Task: estimate the rev-vdW-DF2 result for the reaction Ir(C2H4)2(Cp)* → Ir(C2H4)(Cp)* + C2H4* on Ir(111) precovered with 1.9 (Cp) per nm² (surface cell area 1.61 nm²) (remark: this method missed its lab check on clean surfaces' barriers; the layer has a lower arrangement that the search missed; the barrier may be too high, as the path starts above the reactants' lowest state).
Answer: activation barrier from the adsorbed reactant 1.35 eV and energy of the transition state relative to the gas-phase reactant 0.35 eV

Task: estimate the r2SCAN+rVV10 result for a freestanding rutile-type TiO<sub>2</sub> (P42/mnm) nanosheet with (110) faces and a thickness of 6 cation layers (p(2×1), clean surfaces, 2 substitutional Dy at Ti sites with 1 O vacancy per 38 Å² cell, dopants in the middle of the film) (remark: not checked against measurements; the k-mesh can miss a band edge; 4f levels left out).
Answer: ionisation energy (face with the higher vacuum level) 7.81 eV, ionisation energy (face with the lower vacuum level) 7.13 eV, electron affinity (face with the higher vacuum level) 5.86 eV, electron affinity (face with the lower vacuum level) 5.19 eV and calculated band gap (counting any surface states) 1.9 eV

Q: What does optB86b-vdW give for MoSSe bilayer, AbA AbA stacked, layers Se-Mo-S (lower) and S-Mo-Se (upper) counted from the bottom (under 2 GPa of vertical compressive stress, atomic planes lettered upward, capitals mark anions) (remark: not checked against measurements; sensitive to the choice of valence shells)?
A: The energy (enthalpy) relative to AbA BcB stacking is 144.44 meV per unit cell and the interlayer spacing between the facing atomic planes is 3.395 Å.

Task: estimate the DFT-r2SCAN result for an In atom (bonded to 5 O; to 6 O without the defect; 2.27 Å from the defect) at an O vacancy (charge +2; the missing O was bonded to 2 In and 1 Ga; nearest metals In at 1.9 Å, In at 2.3 Å, Ga at 2.6 Å, Ga at 3.1 Å and In at 3.2 Å) in a-InGaO (In:Ga = 1:1) (remark: such values missed their lab check, which had only other elements; a learned potential made the glass).
Answer: quadrupole coupling C_Q of ¹¹⁵In -293 MHz and field-gradient asymmetry η 0.45

Task: estimate the r2SCAN on HSE06 geometries result for a titanium–beryllium defect pair (Ti<sub>Al</sub>–Be<sub>Al</sub>) in wurtzite aluminum nitride (P6<sub>3</sub>mc) (charge -1, spin 1/2, about Cs symmetry, nucleus: Al with 4 N at 1.87 to 1.92 Å, 3.26 Å from the atom with the most spin, mean of 2 alike) (remark: the sign means little, as η is near 1).
Answer: quadrupole coupling eQVzz/h of ²⁷Al 3.14 MHz

Task: estimate the LAK on r2SCAN geometries result for silicon-doped InAlP<sub>2</sub> (P-4m2) containing 6.8×10²⁰ cm⁻³ of substitutional Si_Al (6.25% of that sublattice) (ordered-alloy model without spin-orbit coupling, periodic arrangement of neutral dopant atoms, undoped bulk r2SCAN cell dimensions) (remark: the same calculation in HSE06 missed its lab check).
Answer: optical effective mass along c (undoped host with as many electrons in rigid bands) 0.363 m_e and optical effective mass perpendicular to c (undoped host with as many electrons in rigid bands) 0.534 m_e

Task: estimate the RPBE + harmonic transition-state theory on rescaled r2SCAN geometries and vibrations result for one boron atom introduced into the amorphous Ti<sub>42</sub>Si<sub>8</sub>N<sub>50</sub> structure (avg. over cells, w/o tunneling) (remark: not checked against measurements; a most stable site has a host atom moved to another place, and a lower one may have been missed; mostly host atoms move at a saddle, so the prefactor is poor; the glass itself settled at a site, which makes this unsure; a cell of the glass isn't fully settled; the settled glass's own saddles weren't calculated, which makes the barrier unsure; an unconverged hop may be higher; for H in metallic glasses such barriers are mostly above the measured ones; a learned potential made the glass; may be off by several orders of magnitude).
Answer: log10 of the diffusivity in m²/s (25 °C) -55.2, log10 of the diffusivity in m²/s (100 °C) -45.4 and log10 of the diffusivity in m²/s (400 °C) -28.1

Task: estimate the optB88-vdW//rev-vdW-DF2 result for bond scission in SiBrI<sub>2</sub>* yielding SiBrI* + I* on Si-terminated HfSi(210) (axes chosen so that b < c < a) (remark: the same calculation in rev-vdW-DF2 missed its lab check).
Answer: activation barrier from the adsorbed reactant 0.05 eV

Q: What does r2SCAN with half a core hole give for an O atom (neighbours In at 2.15 Å (which has 5 O), In at 2.16 Å (6 O), In at 2.18 Å (6 O), In at 2.42 Å (5 O); 2.75 Å from the defect) at an O vacancy (charge 0; the missing O was bonded to 4 In; nearest metals In at 1.8 Å, In at 1.9 Å, In at 2.2 Å, In at 2.9 Å and In at 3.5 Å) in In<sub>2</sub>O<sub>3</sub> (amorphous) (convolved with a 1 eV broadening function, energies calibrated on the observed peak of ZnO) (remark: not checked against measurements; a learned potential made the glass; it may ionize in a larger cell)?
A: The peak cross-section of the O K-edge absorption (1st of 2 peaks) is 1.09 Mb and the peak cross-section of the O K-edge absorption (2nd of 2 peaks) is 1.02 Mb.

Q: What does rev-vdW-DF2 give for an ordered monolayer of the thiol C18H38S (R-SH → RS* + ½ H2, R = octadecyl) on bare Ru(0001) surface (coverage 4.54 molecules nm⁻², 2 per surface cell) (remark: this kind of calculation missed its lab check; such tilts were far too large)?
A: The mean tilt of the tails from the surface normal is 37.5 degrees.

Q: What does rev-vdW-DF2 give for the reaction Ti(N(CH3)2)2Cl2(g) + 8 SiH2I2(g) → TiSi2(s) + 4 SiI4(g) + 2 CH3NCH2(g) + 2 SiH3Cl(g) + 6 H2(g) (remark: this method missed its lab check, putting depositions too far uphill)?
A: The electronic reaction energy is 2.60 eV, the reaction free energy with each gas at 1 bar (200 °C) is -0.08 eV, the reaction free energy with each gas at 1 bar (300 °C) is -0.53 eV and the reaction free energy with each gas at 1 bar (400 °C) is -1.00 eV.

Q: What does rev-vdW-DF2 give for HiPr-amd adsorbed on Al-terminated NiAl(100) (HiPr-amd: N,N'-diisopropylacetamidine)?
A: The shortest bond from adsorbate C to surface Al is 2.15 Å, the shortest bond from adsorbate N to surface Al is 1.99 Å, the longest C-C bond length within the adsorbate is 1.53 Å and the longest C-N bond length within the adsorbate is 1.56 Å.

Q: What does r2SCAN ΔSCF on r2SCAN+rVV10 geometries give for a C atom (in CH3; bonded to 3 H, and to 3 Mo of the surface) of reacted SiMe3F (split into C2H6FSi (on Mo) and CH3 (on Mo)) on bare Mo(110) (coverage 0.89 per nm²) (remark: its lab check passed, but had no case like this; other products may be lower)?
A: The core-level C 1s binding energy (from the Fermi level, calibrated to one measured line) is 284.16 eV.

Q: What does r2SCAN on HSE06 geometries give for Sc on Si's site next to interstitial F in 4H-SiC (P63mc) (4H polytype, charge +1, spin 1/2, on the quasi-cubic site of Si, about Cs symmetry, nucleus: Si with 4 C at 1.84 to 1.97 Å and 1 Sc at 2.60 Å, 1.88 Å from the atom with the most spin) (remark: the isotropic part lacks core polarization)?
A: The isotropic ²⁹Si hyperfine coupling a is 18.7 MHz and the axial ²⁹Si hyperfine coupling b (A∥ = a + 2b) is -1.03 MHz.

Q: What does HSE06-D3(BJ)//r2SCAN+rVV10 give for the reaction O-Ta(NtBu)(NEt2)2* + H2O → O-Ta(NtBu)(NEt2)(OH)* + HNEt2 (co-reactant's ligand exchange; following O-H* + Ta(NtBu)(NEt2)3 → O-Ta(NtBu)(NEt2)2* + HNEt2; the grafted Ta is bonded to one O of the surface) on a-Ta<sub>2</sub>O<sub>5</sub> with 4.7 OH/nm² (1.27 nm² surface cell) (remark: r2SCAN+rVV10 missed its lab check on barriers; one patch of a glass that a learned potential made; the starting surface has a lower form)?
A: The activation barrier (from the adsorbed state) is 0.39 eV, the transition-state energy (relative to the separated reactants) is -0.32 eV, the reverse barrier (from the adsorbed products) is 0.79 eV and the overall barrier (largest rise from any state to a later one, desorption included) is 0.77 eV.

Task: estimate the rev-vdW-DF2 result for a CN adlayer on Al-terminated D0₂₃ ZrAl<sub>3</sub>(110) (surface cell area 1.47 nm²) (remark: the surface itself rearranges; may be far too high, as forms that rebuild the surface were set aside).
Answer: work function (9.5 per nm²) 4.71 eV

Task: estimate the rev-vdW-DF2 result for the reaction SiH<sub>2</sub>N(C(CH<sub>3</sub>)(NCH<sub>3</sub>))(CH<sub>3</sub>)* ⟶ Me-amd* + SiH<sub>2</sub>* on a NiSi(010) slab terminated by Ni and Si (cell axes ordered b < a < c) (Me-amd: N,N'-dimethylacetamidinate) (remark: this method missed its lab check).
Answer: activation barrier from the adsorbed reactant 0.40 eV

Q: What does r2SCAN+rVV10 give for WF<sub>6</sub>/GaN(10-10)-(NH<sub>2</sub>,H) with one NH<sub>2</sub> on every top Ga and one H on every top N (associative (non-dissociative) adsorption at 1.01 nm⁻²) (remark: a bond of the surface opens)?
A: The shortest bond from adsorbate W to surface N is 1.94 Å, the shortest hydrogen bond (N-H···F, from the surface's H to the acceptor) is 1.78 Å and the largest change in W-F bond length on adsorption is 0.185 Å.

Task: estimate the harmonic transition-state theory on rev-vdW-DF2 result for the reaction N2H4* + I* → NH2NH* + HI* on Mo/N-terminated β-Mo2N(001) (remark: this method missed its lab check on barriers).
Answer: log10 of the forward rate constant in s⁻¹ (200 °C, per site at unit coverages) -6.9, log10 of the forward rate constant in s⁻¹ (300 °C, per site at unit coverages) -3.4, log10 of the forward rate constant in s⁻¹ (400 °C, per site at unit coverages) -0.9 and log10 of the backward rate constant in s⁻¹ (300 °C, per site at unit coverages) 9.7

Q: What does r2SCAN molecular dynamics give for the recoil ejection of CuI from the surface of initially clean Cu(111) with 4.6 I atoms added per nm² (recoil of 6.109 eV along the outward normal given to the entire CuI group with the ligands it shares with neighbours, 9 Cu–Cu and 2 I–Cu surface bonds, Cu 2.22 Å beneath the top atom, cell area 0.66 nm², 0 K, one trajectory)?
A: The gain in potential energy (at 190.18 fs) is 3.77 eV, the gain in potential energy (at 226.05 fs) is 3.93 eV, the gain in potential energy (at 261.74 fs) is 4.01 eV, the gain in potential energy (at 309.57 fs) is 4.02 eV, the gain in potential energy (at 363.38 fs) is 4.30 eV and the gain in potential energy (at 429.15 fs) is 4.72 eV.

Task: estimate the DFT-r2SCAN result for a substitutional osmium impurity at the germanium site in rutile germania (P4<sub>2</sub>/mnm) (total magnetization (μB): 0 for q = +2, 1 for q = +1).
Answer: mass-weighted displacement ΔQ between the charge states (+2/+1) 0.81 amu^½ Å and largest displacement of an atom between the charge states (+2/+1) 0.04 Å

Task: estimate the DFT-r2SCAN result for an O atom (bonded to 3 Ga; 3.49 Å from the defect) at interstitial H (charge -1; as a hydroxyl; nearest metals Ga at 2.5 Å, Ga at 2.7 Å, In at 2.7 Å, In at 2.7 Å and Zn at 2.8 Å) in amorphous InGaZnO_x (In/Ga/Zn molar ratio 1/4/1) (remark: not checked against measurements; a learned potential made the glass; metals trap two of the electrons, and in HSE06 such forms are almost never as stable as charge +1; includes a lasting rearrangement of the glass; without the cell's charged background, about 0.2 eV higher per unit of positive charge; with the core hole its sign may differ).
Answer: initial-state O 1s binding-energy shift (relative to its element's mean in the defect-free film) 0.59 eV and initial-state O 1s binding-energy shift (relative to the same atom without the defect) 0.02 eV

Q: What does r2SCAN+rVV10 give for a surface O atom (bonded to Si, and to Ru of the adsorbate; accepting an H bond from O; 0.5 Å below the adsorbate-free surface's top heavy atom) beside the adsorbed product of the step O-Ru(C5H5)* + O3 → O-Ru(C5H5O3)* (earlier: RuCp2 binds at O-H and loses Cp as CpH) on α-cristobalite SiO<sub>2</sub>(101) surface with 4.9 single silanol groups per nm² (surface coverage 0.61 nm⁻²) (remark: the product may have lower forms)?
A: The bond length O-Si is 1.60 Å, the bond length O-Ru (to the adsorbate) is 2.03 Å and the hydrogen-bond length from H to its acceptor (accepted from O) is 2.09 Å.

Task: estimate the DFT-HSE06 result for interstitial oxygen near the interface between amorphous SiO<sub>2</sub> and amorphous InGaZnO<sub>4</sub> in model 2 (0.4 Å into the amorphous SiO<sub>2</sub> from interface 2, bonded to 2 O in charge +2 and to 1 Si + 2 Zn in charge -2, E<sub>F</sub> at the VBM of amorphous InGaZnO<sub>4</sub>, vs. O<sub>2</sub> molecules) (remark: one site in one model; not checked against measurements).
Answer: formation energy (charge +2) -1.03 eV, formation energy (charge +1) 0.23 eV and formation energy (charge 0) 1.52 eV